With r²SCAN-D4/SMD//B3LYP-D4, we obtain for the aq. reaction yielding H2O + SiF(OH)2(OP(O)(OH)2) from H3PO4 + SiF(OH)3 (un-ionized molecules at 1 M in pure water, without explicit solvation) (remark: checked against only a few measurements) a reaction free energy at 25 °C of 14.4 kJ/mol.
Calculations on the gas-phase dissociative ionization e⁻ + CrH2 → CrH + H⁺ + 2 e⁻ with r²SCAN-D4//ωB97X-D3(BJ) (remark: not checked against measurements) yield a thermodynamic threshold energy at 0 K of 15.67 eV.
Calculations on the isolated neutral Co–Mo diatomic system (most stable electronic state found) with scalar-relativistic r²SCAN yield a highest occupied one-electron energy level at an internuclear separation of 1.2 Å of -3.40 eV, a highest occupied one-electron energy level at an internuclear separation of 1.3 Å of -3.73 eV, a highest occupied one-electron energy level at an internuclear separation of 1.4 Å of -3.76 eV, a highest occupied one-electron energy level at an internuclear separation of 1.5 Å of -3.78 eV, a highest occupied one-electron energy level at an internuclear separation of 1.6 Å of -3.77 eV and a highest occupied one-electron energy level at an internuclear separation of 1.8 Å of -3.73 eV.
Calculations on an unsupported 8-cation-layer ZrO2 (100) slab cleaved from the tetragonal P42/nmc phase (planes indexed in a 3.6 × 3.6 × 5.2 Å lattice, strained by +1.5% along both in-plane axes, bare surfaces) with r²SCAN+rVV10 (remark: not checked against measurements) yield a bulk stress σ_xx at the same strain (x along the 5.28 Å in-plane cell edge, tension positive) of 4.46 GPa, an in-plane stress σ orthogonal to the 5.28 Å cell vector (bulk reference at the same strain, + tensile, − compressive) of 3.76 GPa and a σ_12 magnitude for bulk material strained to match the film (axis 1 along the 5.28 Å cell edge, axis 2 in-plane) of 0.04 GPa.
Calculations on F on O's site in a stack of amorphous SiO2 between TaN(001) electrodes with 4.0 more O per nm² (2.5 Å from the electrode's outer plane at interface 1, at a site bonded to 1 Si + 1 Ta, 8.0×10¹³ per cm²) with DFT-r2SCAN (remark: one site in one model; only its sign was checked against measurements) yield a change in n-type Schottky barrier height, ΔSBH_n (positive with rising EWF) of -0.32 eV.
Calculations on gaseous RhCp(SMe2) (name: (cyclopentadienyl)(dimethyl sulfide)rhodium) with binary-encounter-Bethe (BEB) theory on Hartree-Fock orbitals with an ωB97M-V threshold (remark: not checked against measurements; Hartree-Fock's electronic state may differ from DFT's; a ground state's spin is unsure) yield an electron-impact TICS at 8 eV of 0.548 Å², an electron-impact TICS at 10 eV of 1.60 Å², an electron-impact TICS at 12 eV of 3.10 Å², an electron-impact TICS at 15 eV of 5.76 Å², an electron-impact TICS at 20 eV of 11.1 Å² and an electron-impact TICS at 30 eV of 19.0 Å².
With HISS, we obtain for oxygen vacancy near the a-SiO2/a-InGaZnO4 interface (a-SiO2 side, 3.2 Å from interface 1, site with 2 Si nearest neighbors) (remark: one site in one model; shallow levels aren't counted; includes a wider rearrangement of the stack) a stable charge q between the valence and conduction band edges of a-InGaZnO4 of 2 e.
Calculations on P_i in B-Nb2O5 with DFT-HSE06 (remark: a lower state may be missing; an unsure finite-size correction; the host's gap is unsure; this method missed its lab check) yield a (+4/+5) thermodynamic transition level above the valence band edge of 3.16 eV and a (+4/+5) thermodynamic transition level below the conduction band edge of 1.01 eV.
With LAK on r²SCAN geometries, we obtain for an O atom (neighbours Zn at 2.05 Å (which has 5 O), In at 2.12 Å (5 O), In at 2.18 Å (5 O), In at 2.27 Å (5 O); 2.72 Å from the defect) at an O vacancy holding one H (charge +1; as H on metal; the missing O was bonded to 3 In and 1 Zn; nearest metals In at 2.1 Å, In at 2.3 Å, In at 2.4 Å, Zn at 2.4 Å and Zn at 3.0 Å) in amorphous form of InGaZnO4 (remark: such values missed their lab check; a learned potential made the glass) a ¹⁷O C_Q of 1.39 MHz and an asymmetry parameter η of the electric field gradient tensor of 0.77.
Calculations on (2,4-dimethylpentadienyl)(ethylcyclopentadienyl)ruthenium adsorbed on a full inhibitor layer of bis(dimethylamino)dimethylsilane (bound by SiMe2(NMe2)2 + H* → SiC4H12N* + C2H7N; 2.1 per nm²), less one molecule per cell, on a-SiO2 with an OH site density of 4.1 sites/nm² (surface cell area 1.45 nm², p = 10 Pa) with transition-state theory on r²SCAN+rVV10 (remark: not checked against measurements; one patch of a glass that a learned potential made; the reference layer relaxed to a lower form; the slab has a lower form; with estimated vibrations) yield a common logarithm of the fraction of sites occupied by the intact molecule at equilibrium at 250 °C, disregarding reactions of -7.4.
Calculations on gaseous NCl2Br (name: bromodichloroamine) with ωB97X-D3(BJ) yield a harmonic normal-mode frequency no. 1 of 6 counted from the lowest of 229 cm^-1, a harmonic normal-mode frequency no. 2 of 6 counted from the lowest of 236 cm^-1, a harmonic normal-mode frequency no. 3 of 6 counted from the lowest of 341 cm^-1, a harmonic normal-mode frequency no. 4 of 6 counted from the lowest of 522 cm^-1, a harmonic normal-mode frequency no. 5 of 6 counted from the lowest of 735 cm^-1 and a harmonic normal-mode frequency no. 6 of 6 counted from the lowest of 755 cm^-1.
Calculations on an interstitial La in organosilicate glass (SiCOH), CH3/Si = 1/3 (mean over the most stable site of each cell) with PBEsol on r²SCAN geometries (remark: not checked against measurements; the glass is a bond-switching model) yield a (+1/+2) thermodynamic transition level above the valence band edge of 1.37 eV and a (0/+1) thermodynamic transition level above the valence band edge of 4.62 eV.
With PBEsol + Boltzmann transport with a constant mean free path, we obtain for Pt2In3 [P-3m1, #164] (r2SCAN lattice parameters and atomic positions) (remark: the same calculation in r2SCAN missed its lab check) an apparent carrier concentration from the magnitude of the mean Hall coefficient at 295 K of 1.41 ×10²² cm⁻³ and a μ_Hall/ℓ (T = 295 K, MFP ℓ in nm) of 2.45 cm²/Vs.
Calculations on CaIrSn2 [Cmcm, #63] (at the r2SCAN equilibrium geometry, lattice constants ordered a < c < b) with DFT-HSE06 yield a G/A (ballistic) across (001) of 0.365 ×10¹⁵ S/m², a G/A (ballistic) across (100) of 0.438 ×10¹⁵ S/m², a G/A (ballistic) across (010) of 0.276 ×10¹⁵ S/m², a G/A (ballistic) across (110) of 0.421 ×10¹⁵ S/m², a G/A (ballistic) across (101) of 0.425 ×10¹⁵ S/m² and a G/A (ballistic) across (011) of 0.350 ×10¹⁵ S/m².
With HSE06 ΔSCF on r²SCAN+rVV10 geometries, we obtain for a C atom (in a molecule with no bond to the surface; bonded to H and 2 C; one of 2 alike) of intact adsorbed pyrrole on Al2O3 (amorphous, 7.2 surface OH per nm²) (θ = 0.90 nm⁻²) (remark: one small patch, and a learned potential made the glass; the surface is metastable, as it has a lower form; a bond of the surface opens) a C 1s BE (vs. E_vac of the adsorbate-free surface, one-point calibration to experiment) of 289.16 eV.
With r²SCAN ΔSCF on r²SCAN+rVV10 geometries, we obtain for an F atom (in F5W; bonded to W; F-W 1.85 Å) of the adsorbed product of the step O-H* + WF6 → O-WF5* + HF on hydroxylated monoclinic HfO2(-111) surface (2.3 terminal OH/nm², 2.3 bridging OH/nm²) (θ = 0.76 nm⁻²) (remark: its lab check passed, but had no case like this; the product may have lower forms) a F 1s BE (vs. E_vac of the adsorbate-free surface, one-point calibration to experiment) of 689.85 eV.
With r²SCAN+rVV10, we obtain for one triplet O2 molecule in amorphous silicon oxycarbide with 9% C and no H (modelled as Si42C10O64) (at one cell's bottleneck, in a ring of 10 Si, 1 C and 9 O atoms, centred 2.35 Å from the nearest atom of the undisturbed glass, closest contact O to O 2.49 Å) (remark: not checked against measurements; the glass is a bond-switching model; the search can miss sites where the gas takes an electron or reacts) an overall permeation barrier along the optimal minimum-energy path (MEP) through the glass, referenced to the isolated gas species of 0.31 eV, a diffusion energy barrier ΔE_diff (top of the easiest pathway through the glass, with the lowest-energy site as zero) of 0.63 eV and a ZPE correction to the permeation barrier of 0.04 eV.
Calculations on an N atom (bonded to 2 Si at 1.62 Å with an angle of 128°; 3.5 Å from the defect's centre; 3.7 Å into the amorphous Si3N4 from the interface) at an N vacancy (charge -1; 5.8 Å into the amorphous Si3N4 from the interface) in a stack of Si3N4 capped with SiO2 with PBEsol ΔSCF on HSE06 geometries (remark: atoms' shifts narrowly missed their lab check; one small model of the interface) yield a N 1s BE shift vs. the same atom without the defect of -2.57 eV, an initial-state contribution to the N 1s core-level shift relative to the same atom without the defect of -2.43 eV and a N 1s chemical shift due to final-state effects, relative to the same atom in the defect-free system of -0.14 eV.
Calculations on Sn-substituted HfO2 (monoclinic, P21/c) with a Sn cation fraction of 12.5% (0 GPa, Hf28Sn4O64 quasirandom supercell, single configuration) with r²SCAN+rVV10 yield an average Z*_Born(Sn) of 4.53 e, an average Z*_Born(Hf) of 5.12 e and an average Z*_Born(O) of -2.52 e.
Calculations on the reaction Rh(EtCp)(chd)* → Rh(cyclo[C(CHCH3)CHCHCHCH])(chd)* + H* on Rh(111) precovered with 10.2 H per nm² (1.57 nm² cell, chd: 1,3-cyclohexadiene) with harmonic transition-state theory on r²SCAN+rVV10//rev-vdW-DF2 (remark: the same calculation in rev-vdW-DF2 missed its lab check on clean surfaces' barriers; the slab's lower magnetic state isn't used; may be too fast, as any rise to the separated fragments isn't counted) yield a log10 of the forward rate coefficient in s⁻¹ at 200 °C of 11.9, a log10 of the forward rate coefficient in s⁻¹ at 300 °C of 12.0 and a log10 of the forward rate coefficient in s⁻¹ at 400 °C of 12.1.
Calculations on Hf(NH)Br(a) → HfNBr(a) + H(a) on HfN(100)-Hf/N with optB88-vdW//rev-vdW-DF2 (remark: this method puts whole depositions too far uphill; the program warned about an electronic state) yield a ΔE_rxn (species adsorbed separately) of 0.34 eV.
Calculations on gaseous GaF3(OMe2) (name: (dimethyl ether)trifluorogallium) with r²SCAN-D4//ωB97X-D3(BJ) (remark: not checked against measurements) yield a VIE of 11.54 eV, an adiabatic IE to a weakly bound cationic complex of fragments of 10.41 eV, an adiabatic electron affinity (anion is a weakly bound complex of fragments) of 0.93 eV and a vertical electron detachment energy of the weakly bound anionic fragment complex of 3.52 eV.
Calculations on the surface reaction AlH(N(CH3)3)(ads) → AlH(ads) + N(CH3)3(ads) on Pt(111) with rev-vdW-DF2 (remark: this method missed its lab check; a pose with a barely broken bond is lower) yield a transition-state energy relative to the adsorbed reactant of 0.70 eV.
With HISS, we obtain for amorphous indium gallium zinc oxide (In:Ga:Zn = 2:1:3 in atomic ratio) with interstitial hydrogen (remark: a learned potential made the glass; not checked against measurements) a standard deviation among sites of the lowest single-hop oxygen-to-oxygen proton hopping barrier, charge state +1 of 0.25 eV.
Calculations on vanadium substituting for Si in 4H-SiC (4H polytype, quasi-cubic Si site, q = -1, spin moment 2 μ_B, defect density 1e20 cm⁻³, without phonon-carrier scattering) with HSE06 (partly with r²SCAN force constants) + T-matrix and Boltzmann transport (remark: the same calculation in r2SCAN missed its lab check on dopants that give free carriers; leaves out scattering by the defect's spin or reorientation; from a small supercell, whose images affect the defect strongly) yield a mean rate of pure mass-difference scattering of phonons by defects at 2 THz of 0.050 ns⁻¹, a mean rate of pure mass-difference scattering of phonons by defects at 3 THz of 0.29 ns⁻¹, a mean rate of pure mass-difference scattering of phonons by defects at 4 THz of 1.1 ns⁻¹, a mean rate of pure mass-difference scattering of phonons by defects at 6 THz of 11 ns⁻¹, a mean rate of pure mass-difference scattering of phonons by defects at 8 THz of 75 ns⁻¹ and a mean rate of pure mass-difference scattering of phonons by defects at 12 THz of 37 ns⁻¹.
Calculations on the reaction InBr3(CO)(g) → InBr2(CO)(g) + Br(g) with CCSD(T)//ωB97X-D3(BJ) (remark: not checked against measurements) yield an energy required to break the bond at T = 0 K of 3.29 eV.
Calculations on the homogeneous gas reaction in which IrCl(CO)2 oxidatively adds H2 to afford IrH2Cl(CO)2 with transition-state theory with Eckart tunneling on PBE0-D3(BJ)//ωB97X-D3(BJ) (remark: the same calculation in ωB97M-V missed its lab check on rates; overstated, as the saddle lies below the reactants; may be far slower at low pressure) yield a log₁₀ of the rate coefficient in cm³ molecule⁻¹ s⁻¹ at 100 °C in the high-pressure limit of -9.1, a log₁₀ of the rate coefficient in cm³ molecule⁻¹ s⁻¹ at 200 °C in the high-pressure limit of -9.4, a log₁₀ of the rate coefficient in cm³ molecule⁻¹ s⁻¹ at 300 °C in the high-pressure limit of -9.8 and a log₁₀ of the rate coefficient in cm³ molecule⁻¹ s⁻¹ at 400 °C in the high-pressure limit of -10.0.
Calculations on the reaction N-H* + HfCl4 → N-HfCl3* + HCl at a full inhibitor layer of 1,2-ethanedithiol (bound by ethanedithiol + NH2* → C2H5S2* + NH3; 3.4 per nm²), less one molecule per cell, on a-Si3N4 surface bearing 4.3 NH2 groups and 4.3 NH groups per nm² (surface cell area 1.16 nm², p = 10 Pa) with transition-state theory on optB88-vdW//r²SCAN+rVV10 (remark: not checked against measurements; a lower path may exist; an unconfirmed saddle; its edge-sharing tetrahedra may be unusually reactive; one patch of a glass that a learned potential made; other bonds change too; the reference layer relaxed to a lower form; the slab has a lower form; with estimated vibrations) yield a base-10 logarithm of the per-site net rate in s⁻¹ at 150 °C, assuming no competing reactions of -5.5, a base-10 logarithm of the per-site net rate in s⁻¹ at 250 °C, assuming no competing reactions of -4.1 and a base-10 logarithm of the per-site net rate in s⁻¹ at 350 °C, assuming no competing reactions of -3.7.
With RPBE-D3//r²SCAN+rVV10, we obtain for pyridine adsorbed on bare rutile TiO2(110) (coverage 0.87 per nm², intact) (remark: depends on the slab's thickness) an energy of adsorption, negative when adsorption is favorable of -1.35 eV.
With PBE0-D3(BJ)//ωB97X-D3(BJ), we obtain for the gas-phase dissociation SiMe3(tBu) → SiMe3 + tBu (remark: not checked against measurements) an energy required to break the bond at T = 0 K of 3.27 eV.
Calculations on the reaction PH3(g) + Cl* → PH2* + HCl(g) (exchange with a surface group; the two bonds swap partners) at a surface Si atom on Cl-covered Si(001)-2×1 (2.36 nm² cell) with transition-state theory on r²SCAN+rVV10 (remark: not checked against measurements) yield a base-10 logarithm of the per-site rate (s⁻¹, per free site) of barrier crossing from the gas at 1 Torr and 400 °C of -4.0, a base-10 logarithm of the per-site rate (s⁻¹, per free site) of barrier crossing from the gas at 1 Torr and 600 °C of -2.5, a base-10 logarithm of the per-site rate (s⁻¹, per free site) of barrier crossing from the gas at 1 Torr and 800 °C of -1.5 and a base-10 logarithm of the per-site rate (s⁻¹, per free site) of barrier crossing from the gas at 1 Torr and 1000 °C of -0.8.
With PBEsol on rescaled r²SCAN geometries, we obtain for an isolated 0.71 nm thick (111) slab of Al3Sc [Pm-3m, #221] (3 layers of atoms, upper face decorated with ordered hydrogen adatoms at an areal density of 3.5 nm⁻²) (remark: this method missed its lab check on elements' work functions) an electron work function W, mean of the top and bottom sides of 4.22 eV.